Calculations on YAuZnAl2 (I4mm) with GGA-PBEsol yield an elastic constant C33 of 148.1 GPa, an elastic constant C44 of 53.30 GPa, a directionally averaged bare plasma frequency of 5.359 eV, an ab-plane unscreened plasma frequency of 5.483 eV, a c-axis Drude plasma frequency of 5.102 eV and a direction-averaged ρλ of 13.13 10⁻¹⁶ Ω m². With GGA-PBEsol, we obtain for Cs2Be2BrCl5 (Cm) (remark: doubtful: two programs disagree under PBEsol) a hole conductivity effective mass (directional harmonic mean) of 4.034 m₀. Calculations on Ag2ZnSiS2Se2 (C2) with r²SCAN yield a frequency of the lowest Γ-point optical mode (negative values denote imaginary frequencies) of 43.50 1/cm. Calculations on Fr2MoOI5 (I4mm) with GGA-PBEsol (remark: not the ground state; doubtful: the gap is so narrow that the bands may be inverted) yield a CBM effective mass of 0.82 m₀. Calculations on Ag2SnCl6 (R-3) with vdW-DF3-opt1 yield a CBM effective mass of 0.50 m₀. Calculations on ZrNbV4 (F-43m) (-0.5% uniaxial strain along [111]) with GGA-PBEsol yield a density of states N(E) averaged over approximately E_F ± 0.2 eV of 1.716 states/eV per atom, a total energy per atom referenced to zero strain of 0.049 meV/atom and a uniaxial stress (+ tensile, − compressive) of -0.230 GPa. Calculations on Ni3Zn (Pm-3m) (on the lattice of Ni3Al) with r2SCAN+rVV10 yield a total magnetic moment per atom of 0.36 Bohr magnetons per atom. Calculations on Ga4PAsSb2 (P-4m2) with SCAN+rVV10 yield a mean atomic volume of 24.8 Å³/atom. Calculations on TiRuAl2 (F-43m) (+2.4% biaxial strain in the (001) plane, other dimensions held) with r²SCAN yield a mean NN distance of 2.692 angstrom, a minimum distance from Ti to its nearest neighbors of 2.692 angstrom and a maximum distance from Ti to its first-shell neighbors of 2.692 angstrom. Calculations on MgSc3O (Pm-3m) with HSE12 yield a mean atomic volume of 17.9 Å³/atom. With DFT-LDA, we obtain for Al4NP2As (Pmm2) (remark: doubtful) a CBM effective mass of 0.27 m₀. Calculations on Ba4SbI2Cl3 (Cm) with r²SCAN yield a formation enthalpy of -2.29 eV atom⁻¹. With AM05, we obtain for MoRh5 (P-62m) (remark: doubtful: it includes the strain energy of another functional's geometry) a formation enthalpy of -0.17 eV atom⁻¹. Calculations on Pb3ZnSTe3 (R3m) with r2SCAN0 (remark: doubtful: this method may have relaxed the cell to another structure than the given one) yield a calculated band gap of 1.42 eV. Calculations on RhPt3 (P4/mmm) with r²SCAN yield a density of 19.16 g cm⁻³, a mean NN distance of 2.728 angstrom, a lattice parameter along the a axis of 2.762 angstrom, a cell parameter along the c axis of 7.817 angstrom and a mean bond length between the Rh site and its 12 nearest neighbours of 2.732 angstrom. Calculations on V4Ru6ZnIn (I4/mmm) with r²SCAN yield a density of states N(E) averaged over approximately E_F ± 0.4 eV of 0.796 states/eV per atom and a mixing enthalpy with respect to P4/mmm V2Ru3Zn and P4/mmm V2Ru3In of 2.579 meV/atom. Calculations on TaRh5 (P-62m) with PET-MAD-S 1.6 (machine-learned potential) yield a G_H of 113.1 GPa, a polycrystalline Young's modulus (Hill) of 294.7 GPa, an elastic constant C11 of 400.8 GPa, an elastic constant C12 of 176.1 GPa, an elastic constant C13 of 156.5 GPa and an elastic constant C33 of 461.8 GPa. With GGA-PBEsol, we obtain for sodium hexafluorohafnate(IV) (P-62m) a mean atomic volume of 11.2 Å³/atom. With r²SCAN, we obtain for WIr2Si2 (P-3m1) a c-axis resistivity scaling figure of merit (ρ_0λ) of 9.038 10⁻¹⁶ Ω m². With PET-MAD-S 1.6 (machine-learned potential), we obtain for CaLaIrZn (Amm2) a mean atomic volume of 24.3 Å³/atom. With r²SCAN, we obtain for RuIr (P4/nmm) a density of states N(E) averaged over approximately E_F ± 0.2 eV of 0.852 states/eV per atom, an average electron speed at the Fermi level of 6.667 10⁵ m/s, a directionally averaged bare plasma frequency of 9.648 eV, an ab-plane unscreened plasma frequency of 9.941 eV, a c-axis Drude plasma frequency of 9.033 eV and a direction-averaged ρλ of 4.237 10⁻¹⁶ Ω m². Calculations on Ag3Ga (Pm-3m) (+0.8% biaxial strain in the (111) plane) with HSE yield a mean atomic volume of 17.5 Å³/atom. With GGA-PBEsol, we obtain for Zr3Si (Pm-3n) a density of states N(E) averaged over approximately E_F ± 0.4 eV of 1.196 states/eV per atom. With r²SCAN, we obtain for Pt8Sn (I4/mmm) a lattice parameter along the a axis of 8.412 angstrom, a cell parameter along the c axis of 3.992 angstrom, a density of 19.75 g cm⁻³ and a mean NN distance of 2.801 angstrom. With HSE, we obtain for La3YO8 (Cm) a calculated band gap of 4.44 eV. Calculations on Hf2SSe2Te (P3m1) with SCAN+rVV10 yield a formation enthalpy of -1.39 eV atom⁻¹. With LDA+U, we obtain for VPb2Br6 (C2/m) a total magnetic moment per atom of 0.33 Bohr magnetons per atom. Calculations on TiNbCu2Si4 (P4mm) with PET-OMAD-S (machine-learned potential) yield a mean atomic volume of 13.6 Å³/atom. Calculations on Ta2Cu (I4/mcm) with r²SCAN yield an electron-phonon resistivity at 300 K of 40.0 μΩ·cm. With r²SCAN, we obtain for Ra2LaBiO6 (C2/m) a static relative permittivity of 25.7. With GGA-PBEsol, we obtain for CoAl7 (P2/m) (on the lattice of AgAl7) a density of states N(E) averaged over approximately E_F ± 0.2 eV of 0.515 states/eV per atom. With HSE, we obtain for CdZr2N (R3m) a density of states N(E) averaged over approximately E_F ± 0.2 eV of 0.348 states/eV per atom and an average electron speed at the Fermi level of 5.056 10⁵ m/s.